DFT results

Si0.5Ge0.5(100)-(2×1), with one H on each dimer atom, band of the antisymmetric N-C stretch of CH3 bonded to N (mixed with the skeletal bend at Hf bonded to three N and Si; rock of CH3 bonded to N; 3 modes per cell) at the reacting site after the step Si-H* + Hf(NMe2)4 → Si-Hf(NMe2)3* + HNMe2, 1.2 nm² cell by DFT-PBEsol (remark: one random arrangement of the alloy; the product may have lower forms) -> mean length of the stretching bonds 1.443 Å
reaction HfOF(g) + e⁻ → HfF⁺(g) + O⁻(g) + e⁻ by CCSD(T)//ωB97X-D3(BJ) (remark: not checked against measurements) -> thermochemical threshold energy at 0 K 13.03 eV
Cu_3 on Cl-terminated Si(100)-(2×1), one Cl per dimer atom, no chemical reaction with the support by r²SCAN+rVV10 (remark: this method missed its lab check; an atom lies within the surface; rests on an intact structure that is metastable against reacting with the surface; the flat form isn't level) -> energy of the heaped or upright form less the flat-lying form 0.32 eV
copper diffusion along the (10-13)[1-210] symmetric tilt grain boundary in hexagonal close-packed ruthenium by DFT-PBEsol (remark: the same calculation in r2SCAN missed its lab check) -> migration barrier of the pair of substitutional Cu and a vacancy on Ru sites (along [1-210]) 1.19 eV, migration barrier of the pair of substitutional Cu and a vacancy on Ru sites (along [30-3-2]) 3.09 eV
beta-Si3N4 [P63/m], Re on Si's site, net spin 1 μB at charge 0 and 0 μB at charge -1 by DD-r²SCAN (remark: such values missed their lab check) -> relaxation energy (charge 0, from the geometry of charge -1) 0.69 eV, Huang Rhys factor (charge 0, from the geometry of charge -1) 15, effective phonon energy (charge 0, along the 0/-1 configuration coordinate) 37 meV, relaxation energy (charge -1, from the geometry of charge 0) 0.70 eV, Huang Rhys factor (charge -1, from the geometry of charge 0) 15, effective phonon energy (charge -1, along the 0/-1 configuration coordinate) 37 meV
a-In-Ga-O (cation ratio In:Ga = 3:1), Ga atom (bonded to 4 O; 3.82 Å from the defect) at an O vacancy (charge 0; the missing O was bonded to 2 In and 1 Ga; nearest metals Ga at 1.6 Å, In at 2.2 Å, In at 2.6 Å, Ga at 3.0 Å and In at 3.6 Å) by LAK on r²SCAN geometries (remark: such values missed their lab check; a learned potential made the glass; the sign means little, as η is near 1) -> quadrupole coupling C_Q of ⁷¹Ga -10.9 MHz
a-SiO₂ slab with 4.1 surface OH per nm², MoOCl4 adsorbed on a full inhibitor layer of butylphosphonic acid (bound by BuPO3H2 + OH* → PC4H10O3* + H2O; 3.4 per nm²), less one molecule per cell,, lateral cell area: 1.45 nm² by rev-vdW-DF2//r²SCAN+rVV10 (remark: not checked against measurements; one patch of a glass that a learned potential made; the slab has a lower form) -> molecular adsorption energy (negative if bound) -1.22 eV
benzotriazole adsorbed on amorphous HfO2 with 6.7 OH per nm², coverage 0.84 per nm², intact by rev-vdW-DF2//r²SCAN+rVV10 (remark: not checked against measurements; one small patch, and a learned potential made the glass) -> adsorption energy (negative if bound) -1.34 eV
asymmetric Σ3 (11-1)/(-1-15) tilt boundary about [1-10] in rock-salt-structured TiN by DFT-r2SCAN (remark: a lower structure may exist) -> radius of the largest interstitial hole, to the nearest nucleus 1.98 Å
clean Ge(001) 2×1, reaction SiH3CH3(g) → SiH2CH3* + H* (dissociative adsorption; SiH2CH3 goes to the Sn atom and H to the Ge atom) at neighbouring atoms of two dimers in one row (bare Ge and bare Sn), 2.56 nm² slab cell by r²SCAN+rVV10 -> zero-point correction to the activation barrier (from the adsorbed state) -0.07 eV, zero-point correction to the transition-state energy (relative to the separated reactants) -0.05 eV, zero-point correction to the adsorption energy before reaction 0.02 eV, zero-point correction to the reaction energy (from the separated reactants to the product) 0.02 eV
reaction Cl2* → 2 Cl* on Si-terminated C49-TiSi2(021) (axes a < c < b) by harmonic transition-state theory on rev-vdW-DF2 (remark: this method missed its lab check on barriers; no saddle, as the path falls straight to the products; a reactant or product has no intact minimum) -> log10 of the backward rate constant in s⁻¹ (300 °C, per site at unit coverages) -19.8
wurtzite CdS [P6₃mc, no. 186], chromium dopant on a cadmium site by DFT-HSE06 (remark: less sure for a partly filled d or f shell; this method missed its lab check) -> transition level above valence band (+1/0) 0.83 eV, transition level below conduction band (+1/0) 1.40 eV; vs experimental value: CdS (P63mc): defect level above the valence band 1.47 eV (for Cr, donor (0/+), substitutional on cation site)
amorphous Ta2O5 with 4.7 OH per nm², reaction O-H* + Ru(EtCp)(dmpd) → O-Ru(EtCp)* + Hdmpd (Ru(EtCp)(dmpd) = (2,4-dimethylpentadienyl)(ethylcyclopentadienyl)ruthenium), 1.27 nm² cell by r²SCAN+rVV10 (remark: one patch of a glass that a learned potential made; the slab has a lower form) -> length of the new Ru-O bond in the product 2.08 Å
pristine (010) facet of Pnma NiSi (smallest lattice constant b), F atom (bonded to Si of the surface; one of 2 alike) of reacted F2 (split into 2 × F (on Si)), coverage = 0.89/nm2 by PBEsol ΔSCF on r²SCAN+rVV10 geometries (remark: its lab check passed, but had no case like this; the thin slab distorts; the surface is metastable, as it has a lower form; other products may be lower) -> core-level F 1s binding energy (from the Fermi level, calibrated to one measured line) 685.01 eV
gaseous Zn(SH)2⁻, doublet, anion of: bis(sulfanyl)zinc by ωB97X-D3(BJ) -> Hirshfeld charge on the Zn atom -0.05 e, Hirshfeld charge on each sulfanyl ligand -0.47 e, Hirshfeld spin population on the Zn atom 0.77, Hirshfeld spin population on each sulfanyl ligand 0.10
H⁻ + Rh(PF₃)₃ dissociation channel of isolated RhH(PF₃)₃⁻ by ωB97M-V//ωB97X-D3(BJ) (remark: not checked against measurements) -> dissociation energy at 0 K 4.35 eV
gaseous WCp(CO), name: carbonyl(cyclopentadienyl)tungsten by PBE0-D3(BJ)//ωB97X-D3(BJ) (remark: not checked against measurements; a ground state's spin is unsure; the ion may have a lower form) -> adiabatic electron affinity 1.05 eV
excess Li atom in non-crystalline La₂Si₂O₇, net charge +1, Fermi energy at midgap, cell average over ground-state sites by DFT-r2SCAN (remark: not checked against measurements; a learned potential made the glass; the glass settled further in some cells) -> solution energy (against bulk Li) -2.46 eV, solution energy (against a free Li atom) -4.03 eV
gaseous Hf(MeCp)Me(OMe), name: methoxo(methyl)(methylcyclopentadienyl)hafnium by binary-encounter-Bethe (BEB) theory on Hartree-Fock orbitals with an ωB97M-V threshold (remark: not checked against measurements; Hartree-Fock's electronic state may differ from DFT's) -> total electron-impact ionization cross section at 50 eV 24.2 Å², total electron-impact ionization cross section at 70 eV 25.5 Å², total electron-impact ionization cross section at 100 eV 24.7 Å², total electron-impact ionization cross section at 200 eV 19.6 Å², total electron-impact ionization cross section at 500 eV 11.5 Å², total electron-impact ionization cross section at 1000 eV 6.97 Å²
an adlayer of atomic Mo on Mo/N-terminated β-Mo2N(001), 1.08 nm² cell by RPBE//rev-vdW-DF2 (remark: not checked against measurements; the surface itself rearranges; at best metastable in rev-vdW-DF2; lies above a mixture of thinner and denser layers in rev-vdW-DF2) -> mean formation energy per adsorbate (9.3 per nm², against Mo(s)) 1.00 eV
second reaction intermediate for cleavage of the Si–N bond in Si(NH₂)₃-NHSiH₃ (silicon nitride cluster model) by NH₂O⁻ in aqueous solution, 3 further explicit waters, etchant at 1 mol/L, associative path; at this point: adduct by B3LYP-D4/C-PCM -> Si-N distance (bond to the leaving group) 2.120 Å, Si-O distance (new bond) 1.767 Å, angle between the new bond and the bond to the leaving group 177 degrees
pair of neutral N and Pb atoms in vacuum, lowest electronic state found, head-on collision, vs. center-of-mass energy by scalar-relativistic LDA (remark: not checked against measurements) -> distance of closest approach (at 300 eV) 0.699 Å, distance of closest approach (at 1000 eV) 0.4863 Å, distance of closest approach (at 3000 eV) 0.3248 Å
Mo self-diffusion along the Σ7 (321)[-111] symmetric tilt grain boundary in bcc Mo by RPBE (remark: the same calculation in r2SCAN missed its lab check) -> migration barrier of the Mo vacancy (along [-111]) 1.06 eV, migration barrier of the Mo vacancy (along [1-45]) 1.44 eV, migration barrier of the Mo self-interstitial (along [-111]) 0.51 eV, migration barrier of the Mo self-interstitial (along [1-45]) 1.79 eV
intralayer Pd interstitial in free-standing monolayer 2H-WSe₂ by dielectric-dependent range-separated hybrid r²SCAN (remark: the same atoms are lower as another defect; such values missed their lab check) -> transition level above valence band (+1/0) 0.84 eV, transition level below conduction band (+1/0) 1.74 eV, transition level relative to the vacuum level (+1/0) -4.93 eV
a-In-Ga-O (cation ratio In:Ga = 1:5), O atom (bonded to 3 Ga; 1.73 Å from the defect) at interstitial H (charge -1; as a hydroxyl; nearest metals Ga at 2.6 Å, Ga at 2.6 Å, Ga at 2.7 Å, Ga at 2.8 Å and Ga at 2.8 Å) by DFT-r2SCAN (remark: not checked against measurements; a learned potential made the glass; metals trap two of the electrons, and in HSE06 such forms are almost never as stable as charge +1; includes a lasting rearrangement of the glass; without the cell's charged background, about 0.2 eV higher per unit of positive charge; with the core hole its sign may differ) -> initial-state O 1s binding-energy shift (relative to its element's mean in the defect-free film) 0.21 eV, initial-state O 1s binding-energy shift (relative to the same atom without the defect) 0.07 eV
amorphous InGaZnO₄ with a low mass density of 5.53 g cm⁻³, O atom (bonded to 3 In and 1 Ga at 1.83 to 2.48 Å), defect-free, melt-quenched sample 8 by LAK on r²SCAN geometries (remark: such values missed their lab check; a learned potential made the glass) -> quadrupole coupling C_Q of ¹⁷O -2.53 MHz
free-standing (100) slab of antipolar orthorhombic (Pbca) Hf₀.₅Zr₀.₅O₂ with 6 cation layers, indices based on a 10.0 × 5.2 × 5.1 Å unit cell, layered Hf/Zr ordering, 2 adsorbed H₂O per face, 27 Å² surface cell by one-shot HSE06 on r²SCAN+rVV10 orbitals and geometries (remark: not checked against measurements; sensitive to the arrangement of H; the k-mesh can miss a band edge) -> electron affinity (from the bulk band edge, mean of both faces) 2.39 eV
hydrolytic cleavage of the gallium–phosphorus bond of the GaP model compound Ga(OH)₂(H₂O)-PH₂ facilitated by aqueous NH₃, with 3 extra water molecules treated explicitly, 1 mol L⁻¹ etchant, via hydrolysis by ωB97M-V/SMD//B3LYP-D4 (remark: this method missed its lab check; in ωB97M-V/SMD it lies below a neighboring minimum, so is no barrier from that side; includes the metal's uptake of water; the metal may hold too few waters) -> Gibbs energy of the second transition state relative to the separated reactants (Ga-P breaks and H transfer, 25 °C) 2.3 kJ/mol
amorphous InGaZnO_x (In/Ga/Zn molar ratio 5/1/6), O atom (of a hydroxyl; neighbours Zn at 2.09 Å (which has 5 O), In at 2.13 Å (6 O); H at 0.978 Å; 0.98 Å from the defect) at interstitial H (charge -1; as a hydroxyl; nearest metals In at 2.5 Å, In at 2.6 Å, Zn at 2.6 Å, Zn at 2.7 Å and In at 2.9 Å) by LAK on r²SCAN geometries (remark: such values missed their lab check; a learned potential made the glass; it may ionize in a larger cell; metals trap two of the electrons, and in HSE06 such forms are almost never as stable as charge +1; includes a lasting rearrangement of the glass) -> quadrupole coupling C_Q of ¹⁷O 5.96 MHz, field-gradient asymmetry η 0.71
Br-loss channel forming CoCl₂⁻ in DEA to gaseous CoCl₂Br by B2GP-PLYP-D3(BJ)//ωB97X-D3(BJ) (remark: not checked against measurements; spin-contaminated) -> thermochemical threshold energy at 0 K -1.54 eV
ZrSi2 [Cmcm], randomly placed Zr atoms on Si sites, 5.9 per 100 lattice sites, or 9% of the Si sites by DFT-PBEsol (remark: the lattice partly rebuilt itself on relaxing) -> density 5.18 g/cm³, volume change from the perfect crystal with as many sites (uncertain by 0.5 points or more) 3.8 %
BN [F-43m, no. 216], missing boron atom next to a hydrogen interstitial, minimum-energy configuration at every charge state by DD-r²SCAN (remark: not checked against measurements) -> relaxation volume (charge -1, Fermi level at the valence band top) 2.4 Å³, relaxation volume (charge -1, Fermi level at the conduction band bottom) 1.8 Å³, slope of the formation energy with tensile biaxial strain in the (001) plane (charge -1, Fermi level at the valence band top, minimum over orientations) -129 meV/%, slope of the formation energy with tensile biaxial strain in the (001) plane (charge -1, Fermi level at the valence band top, maximum over orientations) -81 meV/%, slope of the formation energy with tensile strain under uniaxial stress along [110] (charge -1, Fermi level at the valence band top, minimum over orientations) -92 meV/%, slope of the formation energy with tensile strain under uniaxial stress along [110] (charge -1, Fermi level at the valence band top, maximum over orientations) -32 meV/%